When the silver indium zirconium telluride Ag3InZrTe4 (P-43m) is calculated with HSE06 hybrid DFT, the calculated bandgap is 1.93 eV.
We ran r2SCAN meta-GGA on Sr2RuAgN (P4/mmm) and found that its average Sr Bader charge is 1.36 e, its average Ru Bader charge is -0.31 e, its average Ag Bader charge is -0.99 e and its average N Bader charge is -1.42 e.
When InAsSe3S (P1) is calculated with r2SCAN+rVV10 shifted to the HSE06 gap, the n(0) is 2.66, the ε_inf is 7.08, the refractive index at 589 nm is 3.00, the zero-frequency electronic birefringence Δn(0) is 0.143, the optical birefringence at 589 nm is 0.274 and the optical absorption edge at 1 μm⁻¹ (direct transitions only) is 2.47 eV.
When Y2CClF (P3m1) is calculated with r2SCAN+rVV10, the average Y Bader charge is 1.97 e, the average C Bader charge is -2.29 e, the average Cl Bader charge is -0.79 e and the average F Bader charge is -0.85 e.
We ran r2SCAN+rVV10 on the cesium holmium uranium sulfide Cs3Ho3US8 (R-3m) (remark: 4f levels left out) and found that its calculated E_g (direct) is 0.89 eV.
When the strontium thorium sulfide SrThS3 (Pnma) is calculated with r2SCAN+rVV10, the ΔE_f is -2.38 eV/atom.
When the cobalt rhenium oxide CoReO4 (Cmmm) is calculated with r2SCAN+U, the 3d orbital population per Co atom (occupied states) is 7.1, the VBM-referenced center of mass of the occupied Co 3d partial DOS is -3.13 eV, the 5d orbital population per Re atom (occupied states) is 4.1, the VBM-referenced center of mass of the occupied Re 5d partial DOS is -5.19 eV, the 2p orbital population per O atom (occupied states) is 4.9 and the VBM-referenced center of mass of the occupied O 2p partial DOS is -4.27 eV.
We ran r2SCAN meta-GGA on the calcium iridium boride Ca3Ir2B (C2/c) and found that its 5d orbital population per Ir atom (occupied states) is 8.4, its E_F-referenced center of mass of the occupied Ir 5d partial DOS is -2.52 eV, its 2p orbital population per B atom (occupied states) is 2.6 and its E_F-referenced center of mass of the occupied B 2p partial DOS is -3.39 eV.
When Sc2HfCu intermetallic (P4/mmm) is calculated with r2SCAN meta-GGA, the absorption cross section per unit volume of a small sphere in water from 400 to 700 nm is 22 μm²/μm³ and the absorption cross section per unit volume of a small sphere in water from 700 to 1350 nm is 5.4 μm²/μm³.
When SrCaZn3 intermetallic (Cmcm) is calculated with r2SCAN meta-GGA, the bulk modulus K is 37 GPa.
We ran r2SCAN meta-GGA on Ba2PN3 (P-1) and found that its r2SCAN band gap without spin-orbit coupling is 2.23 eV.
When C18H17FO4 (P-1) is calculated with HSE06 hybrid DFT, the calculated E_g (direct) is 2.56 eV and the calculated electronic band gap E_g with SOC included is 2.54 eV.
We ran r2SCAN with spin–orbit coupling on Ba3InS4Cl (I4/mcm) and found that its energy separation between the VBM and the split-off band is 0.14 eV, its spin-splitting energy ΔE (VB) is 0.00 meV, its valence-band linear Rashba/Dresselhaus spin-splitting coefficient is 0.00 eV Å, its energy separation of the spin-split conduction bands is 0.00 meV and its CB spin-splitting coefficient α is 0.00 eV Å.
We ran r2SCAN meta-GGA on the calcium magnesium gold germanide Ca3MgAu6Ge4 (Imm2) and found that its 5d orbital population per Au atom (occupied states) is 9.7, its E_F-referenced center of mass of the occupied Au 5d partial DOS is -5.06 eV, its 4s orbital population per Ge atom (occupied states) is 1.6, its E_F-referenced center of mass of the occupied Ge 4s partial DOS is -8.92 eV, its 4p orbital population per Ge atom (occupied states) is 3.4 and its E_F-referenced center of mass of the occupied Ge 4p partial DOS is -3.42 eV.
We ran r2SCAN meta-GGA on the nickel germanide Ni5Ge3 (C2/c) and found that its average Bader volume of Ni is 11.0 Å3 and its average Bader volume of Ge is 13.9 Å3.
We ran r2SCAN meta-GGA on the lanthanum yttrium germanide LaYGe3 (Cmcm) and found that its ΔE_f is -0.82 eV/atom.